First-principles data

## CsCl-type PdAl
RPA@r2SCAN results
formation energy from the elements: -0.90 eV per atom
lab value: PdAl (phase not stated): formation enthalpy = -39 kcal/mol (298 K)

## NbIr3 [P63/mmc]
DFT-LDA results
electronic density of states near the Fermi level (within about 0.4 eV): 0.437 states/eV per atom

## B2 MoW [Pm-3m], 1 + 1 superlattice
EAM (force field) results
cell volume per atom: 15.9 Å³ per atom

## hexagonal ZnPd₃ [No. 194]
SevenNet-l3i5 (machine-learned potential) results
formation energy from the elements: -0.32 eV per atom

## tetragonal Ta₂WTi [No. 123]
PET-OMat-S (machine-learned potential) results
elastic stiffness coefficient c44: 32.52 GPa
ω_max(Γ) of the simulation cell: 224.0 cm-1
isotropic Poisson ratio (VRH): 0.393
polycrystalline P-wave velocity: 3.975 km s⁻¹
transverse acoustic velocity vT in polycrystalline form: 1.672 km s⁻¹
elastic-constant Debye temperature TD: 217.3 K

## CaMgSbI, ultrathin sheet, bilayer, 0° twist, I atop Sb
r2SCAN meta-GGA results
IP: 5.43 eV

## hexagonal HfZrN₂ [No. 194]
r2SCAN-L results
electronic density of states near the Fermi level (within about 0.4 eV): 0.112 states/eV per atom

## tetragonal NiPdB [No. 127], superlattice period 1 + 1
rev-vdW-DF2 results
electronic density of states near the Fermi level (within about 0.4 eV): 0.569 states/eV per atom